Computed values

Zr2Y3CaN6 (C2/m)
functional: PET-OMAD-S (machine-learned potential)
remark: without LO-TO splitting
highest phonon wavenumber at q = 0 (without LO–TO splitting): 587 cm⁻¹

RbCsSb2S4 (C2)
functional: PBEsol
remark: without LO-TO splitting
highest phonon wavenumber at q = 0 (without LO–TO splitting): 334 cm⁻¹

Cu2Sr3Ba (C2/m)
functional: PET-OMat-S (machine-learned potential)
remark: without LO-TO splitting
highest phonon wavenumber at q = 0 (without LO–TO splitting): 161 cm⁻¹

LaIr2Ga2 (P4/nmm)
functional: PET-OMAD-S (machine-learned potential)
remark: without LO-TO splitting
highest phonon wavenumber at q = 0 (without LO–TO splitting): 234 cm⁻¹

Pd3AgCu2 (P-3m1)
functional: PBEsol
remark: without LO-TO splitting
highest phonon wavenumber at q = 0 (without LO–TO splitting): 251 cm⁻¹

SnCuAuAg (P3m1)
functional: PET-OMat-S (machine-learned potential)
remark: without LO-TO splitting
highest phonon wavenumber at q = 0 (without LO–TO splitting): 206 cm⁻¹

Zn2CdMgTe4 (P3m1)
functional: PBEsol
remark: without LO-TO splitting
highest phonon wavenumber at q = 0 (without LO–TO splitting): 274 cm⁻¹

InPdCa2 (P4/mmm)
functional: PET-OMat-S (machine-learned potential)
remark: doubtful: it relaxed to a cell whose proportions differ from the given one's by over 8%; without LO-TO splitting
highest phonon wavenumber at q = 0 (without LO–TO splitting): 224 cm⁻¹

PdYAs (Pnma)
functional: PET-OMAD-S (machine-learned potential)
remark: without LO-TO splitting
highest phonon wavenumber at q = 0 (without LO–TO splitting): 219 cm⁻¹

Al3La3Si (Imm2)
functional: PBEsol
remark: without LO-TO splitting
highest phonon wavenumber at q = 0 (without LO–TO splitting): 389 cm⁻¹

Ba6NO3F2 (C2/m)
functional: PBEsol
remark: without LO-TO splitting
highest phonon wavenumber at q = 0 (without LO–TO splitting): 330 cm⁻¹

MnFeAl2 (I-4m2)
functional: MACE-MPA-0 (machine-learned potential)
remark: without LO-TO splitting
highest phonon wavenumber at q = 0 (without LO–TO splitting): 304 cm⁻¹

Cr2Rh3Pt4 (C2/m)
functional: SevenNet-0 (machine-learned potential)
remark: not the ground state; without LO-TO splitting
highest phonon wavenumber at q = 0 (without LO–TO splitting): 184 cm⁻¹

Ti3W3Al2 (R32)
functional: SevenNet-l3i5 (machine-learned potential)
remark: without LO-TO splitting
highest phonon wavenumber at q = 0 (without LO–TO splitting): 333 cm⁻¹

Ag2BaSiS2Te2 (C2)
functional: PBEsol
remark: without LO-TO splitting
highest phonon wavenumber at q = 0 (without LO–TO splitting): 517 cm⁻¹

Mo4W3Nb2 (P-3m1)
functional: PET-OMat-S (machine-learned potential)
remark: without LO-TO splitting
highest phonon wavenumber at q = 0 (without LO–TO splitting): 246 cm⁻¹

AlPd2Zr3 (P4/mmm)
functional: PET-MAD-S 1.6 (machine-learned potential)
remark: doubtful: it relaxed to a cell whose proportions differ from the given one's by over 8%; without LO-TO splitting
highest phonon wavenumber at q = 0 (without LO–TO splitting): 311 cm⁻¹

WIr3Co2 (C2/m)
functional: PBEsol
remark: without LO-TO splitting
highest phonon wavenumber at q = 0 (without LO–TO splitting): 236 cm⁻¹

Fe4MoHf5 (P4/mmm)
functional: PBEsol
remark: without LO-TO splitting
highest phonon wavenumber at q = 0 (without LO–TO splitting): 245 cm⁻¹

HfTa2Nb2C5 (C2/m)
functional: PBEsol
remark: without LO-TO splitting
highest phonon wavenumber at q = 0 (without LO–TO splitting): 650 cm⁻¹

MgHf4Zn (P4/mmm)
functional: PBEsol
remark: without LO-TO splitting
highest phonon wavenumber at q = 0 (without LO–TO splitting): 225 cm⁻¹

Co2Fe8Si (C2/m)
functional: PET-OMat-S (machine-learned potential)
remark: without LO-TO splitting
highest phonon wavenumber at q = 0 (without LO–TO splitting): 323 cm⁻¹

Ba2AuO2Br (R-3m)
functional: PBEsol
remark: without LO-TO splitting
highest phonon wavenumber at q = 0 (without LO–TO splitting): 588 cm⁻¹

Ir3Y2LaMg3 (Amm2)
functional: PET-OMat-S (machine-learned potential)
remark: without LO-TO splitting
highest phonon wavenumber at q = 0 (without LO–TO splitting): 303 cm⁻¹

Mo2S3Te (P2/m)
functional: PET-OMat-S+D3(BJ) (machine-learned potential)
remark: without LO-TO splitting
highest phonon wavenumber at q = 0 (without LO–TO splitting): 443 cm⁻¹

CoIrLaO6 (P312)
functional: CHGNet 0.3.0 (machine-learned potential)
remark: without LO-TO splitting
highest phonon wavenumber at q = 0 (without LO–TO splitting): 541 cm⁻¹

Fe4Pt5Ni (P4/mmm)
functional: PET-OMat-S (machine-learned potential)
remark: without LO-TO splitting
highest phonon wavenumber at q = 0 (without LO–TO splitting): 291 cm⁻¹

Bi3SbTe6 (P2_1/m)
functional: PBEsol
remark: without LO-TO splitting
highest phonon wavenumber at q = 0 (without LO–TO splitting): 155 cm⁻¹

TiHf4C5 (I4/m)
functional: MACE-MPA-0 (machine-learned potential)
remark: without LO-TO splitting
highest phonon wavenumber at q = 0 (without LO–TO splitting): 645 cm⁻¹

In2NiPt3La2 (P3m1)
functional: PBEsol
remark: without LO-TO splitting
highest phonon wavenumber at q = 0 (without LO–TO splitting): 174 cm⁻¹

CuWTa2 (P4/mmm)
functional: PET-OMat-S (machine-learned potential)
remark: without LO-TO splitting
highest phonon wavenumber at q = 0 (without LO–TO splitting): 188 cm⁻¹

Ag5Zr3 (P4/mmm)
functional: PBEsol
remark: without LO-TO splitting
highest phonon wavenumber at q = 0 (without LO–TO splitting): 219 cm⁻¹